First-principles data

Q: What does r2SCAN ΔSCF give for an O atom (neighbours Ga at 1.74 Å (which has 3 O), Zn at 1.95 Å (4 O), Zn at 2.00 Å (4 O); 3.03 Å from the defect) at an O vacancy (charge +2; the missing O was bonded to 1 In, 1 Ga and 1 Zn; nearest metals Zn at 2.2 Å, Ga at 2.5 Å, In at 2.7 Å, Ga at 3.2 Å and In at 3.4 Å) in amorphous InGaZnO4 (cooled at 3 K/ps) (remark: not checked against measurements; a learned potential made the glass; without the cell's charged background, about 0.2 eV higher per unit of positive charge)?
A: The O 1s core-level binding energy shift relative to the O average in the defect-free film is 0.48 eV.